Task: estimate the CCSD(T)//ωB97X-D3(BJ) result for the F-loss channel forming CCl$_2$I⁻ in DEA to gaseous CFCl$_2$I (remark: not checked against measurements).
Answer: thermochemical threshold energy at 0 K 2.16 eV

Q: What does harmonic transition-state theory on rev-vdW-DF2 give for the reaction AlH(CH3)I* → AlHI* + CH3* on Al-terminated Al3Ta(110) (remark: this method missed its lab check on barriers; the saddle has no imaginary mode on a rigid slab)?
A: The log10 of the forward rate constant in s⁻¹ (200 °C) is 3.3, the log10 of the forward rate constant in s⁻¹ (300 °C) is 4.8, the log10 of the forward rate constant in s⁻¹ (400 °C) is 5.9, the log10 of the backward rate constant in s⁻¹ (300 °C, per site at unit coverages) is 10.2 and the log10 of the reaction probability per collision from the gas (300 °C) is 0.0.

Q: What does CCSD(T)//ωB97X-D3(BJ) give for gaseous IF (name: iodine monofluoride) (remark: not checked against measurements)?
A: The vertical ionization energy is 10.42 eV, the adiabatic ionization energy is 10.39 eV, the vertical electron affinity is 1.14 eV, the adiabatic electron affinity is 1.99 eV and the anion vertical detachment energy is 2.95 eV.

Task: estimate the r2SCAN+rVV10 result for a free-standing (10-11) film of 2 cation layers cut from hexagonal (P-3m1) La2O3 (indexed on a 3.9 × 3.9 × 6.1 Å cell, bare) (remark: not checked against measurements; the film left that phase as it relaxed, and what it became depends on the search).
Answer: excess stress per face along the cell's 3.93 Å edge (positive if tensile) 1.81 N/m, excess stress per face perpendicular to the cell's 3.93 Å edge (positive if tensile) 0.97 N/m and magnitude of the shear excess stress per face along the cell's 3.93 Å edge 0.01 N/m

Q: What does transition-state theory on rev-vdW-DF2//r2SCAN+rVV10 give for the reaction [S]* + Hf(OiPr)4 → OiPr* + [S]Hf(OiPr)3* (Hf(OiPr)4 = tetraisopropoxohafnium) at a full inhibitor layer of butanethiol (bound by BuSH → C4H9* + S* + ½ H2; 2.7 per nm²) on clean W(110) (1.48 nm² cell, gas at 10 Pa) (remark: not checked against measurements; an unconfirmed saddle; its electronic state is in doubt; with estimated vibrations)?
A: The log10 of the rate constant of the reaction from the adsorbed state in s⁻¹ (250 °C) is -0.3.

Q: What does r2SCAN + T-matrix and Boltzmann transport give for Co on C's site in 3C-SiC (space group F-43m) (charge +1, Co relaxed off the site, like an interstitial beside a vacancy, no free-carrier scattering) (remark: this method missed its lab check on dopants that give free carriers; the defect's scattering is probably a little low; may not be converged in the phonon mesh; rough, as it's largely extrapolated to long waves)?
A: The lattice thermal conductivity at 300 K (1e21 defects/cm³) is 54.9 W/(m K).

Q: What does transition-state theory on r2SCAN+rVV10 with PBEsol's prefactor give for a single Ru adatom at a B step (with a triangular microfacet), with Zn in every third site of its edge, of Ru(0001) (remark: this method missed its lab check on barriers; the program warned about an electronic state; functionals disagree on its spin; the slab's magnetism may be an artefact; the added element's arrangement is assumed)?
A: The rate per path of descending the step by a hop (25 °C) is 0.16 s⁻¹, the rate per path of descending the step by a hop (100 °C) is 73 s⁻¹, the rate per path of descending the step by a hop (250 °C) is 79000 s⁻¹ and the rate per path of descending the step by a hop (400 °C) is 3.8e+06 s⁻¹.

Task: estimate the r²SCAN result for an In atom (bonded to 5 O at 2.02 to 2.23 Å) in amorphous mixed oxide of indium, gallium and zinc in the atomic proportions 4:2:3 (defect-free, quenched sample 5) (remark: such values missed their lab check, which had only other elements; a learned potential made the glass).
Answer: quadrupole coupling C_Q of ¹¹⁵In -239 MHz and field-gradient asymmetry η 0.82

Q: What does r2SCAN+rVV10 give for the band of the wag of BH2 bonded to Ge and Si (one mode per cell) at the reacting site after the step B2H6(g) → BH3* + BH3(g) (at the two atoms of one dimer (bare Si and bare Ge)) on otherwise H-passivated Si(001)-(2×1) surface (2.4 nm² cell) (remark: not checked against measurements; this method's intensities are noisy on Si and Ge, and weak ones by twofold or more; the product may have lower forms)?
A: The infrared intensity (per cell, field normal to the surface) is 0.4 km/mol.

Q: What does r²SCAN give for an In atom (bonded to 6 O; 3.41 Å from the defect) at an O vacancy (charge 0; the missing O was bonded to 1 In, 1 Ga and 2 Zn; nearest metals Zn at 1.7 Å, Zn at 1.7 Å, Ga at 1.7 Å, In at 2.4 Å and In at 3.4 Å) in amorphous InGaZnO$_4$ quenched at 270 K/ps (remark: such values missed their lab check, which had only other elements; a learned potential made the glass; includes a lasting rearrangement of the glass)?
A: The quadrupole coupling C_Q of ¹¹⁵In is -197 MHz and the field-gradient asymmetry η is 0.62.

Task: estimate the r²SCAN result for In$_4$IrSr (space group Pmma) (r2SCAN structure, axes b < c < a).
Answer: mean Fermi velocity 7.22 ×10⁵ m/s

Task: estimate the TASK on r2SCAN geometries result for 4H-SiC:P (P63mc, [P] = 3.0×10²¹ cm⁻³, 6.25% of Si sites) (periodic array of neutral dopants, site beside 4 C (quasi-cubic), at the undoped r2SCAN lattice, site symmetry 3m, no spin-orbit coupling) (remark: not checked against measurements; another form is close in energy, and other methods may prefer it).
Answer: Fermi level above the conduction band edge (undoped host with as many electrons in rigid bands) 0.608 eV and density of states at the Fermi level (undoped host with as many electrons in rigid bands) 1.1e+22 per eV per cm³

Q: What does r2SCAN-D4/SMD//B3LYP-D4 give for Ge–H bond scission by HF(aq) in the Ge(SiH$_3$)F$_2$–H cluster model of SiGe (3 further explicit waters, etchant at 1 mol/L, associative path) (remark: this method missed its lab check; ωB97M-V's barriers for Ge and SiGe are far above those from measured etch rates)?
A: The Gibbs energy barrier at 25 °C (largest rise from the reactants or any minimum reached first) is 93.5 kJ/mol and the log10 of the Eyring rate per bond in s⁻¹ (25 °C, 1 mol/L of etchant) is -3.6.

Task: estimate the r2SCAN-D4//ωB97X-D3(BJ) result for gaseous CClI3 (name: chlorotriiodomethane) (remark: this method's mean absolute error is over its lab check's limit).
Answer: vertical ionization energy 8.65 eV

Task: estimate the B2GP-PLYP-D3(BJ)//ωB97X-D3(BJ) result for Cl⁺ fragment ion production via e⁻ + MoF$_3$Cl → MoF$_3$ + Cl⁺ + 2e⁻ in the gas phase (remark: not checked against measurements).
Answer: thermochemical threshold energy at 0 K 16.19 eV

Task: estimate the scalar-relativistic PBE0 result for an isolated pair of neutral Al and Os atoms (lowest electronic state found, head-on collision, by centre-of-mass energy) (remark: not checked against measurements; lacks spin-orbit coupling, which matters here).
Answer: distance of closest approach (at 1 eV) 1.759 Å, distance of closest approach (at 3 eV) 1.681 Å, distance of closest approach (at 10 eV) 1.515 Å, distance of closest approach (at 30 eV) 1.291 Å and distance of closest approach (at 100 eV) 1.023 Å